Simulation summary

[DFT-r2SCAN] L10 PdAu (P4/mmm) (remark: doubtful): N(E) within ~0.4 eV of EF = 0.648 states/eV per atom
[DFT-PBE] L12 Ni3Fe (Pm-3m), (111) surface plane, 10.2-Å-thick slab: average nearest-neighbour interatomic distance = 2.469 Å, film thickness (nucleus to nucleus) = 8.124 Å, shortest interatomic contact = 2.440 Å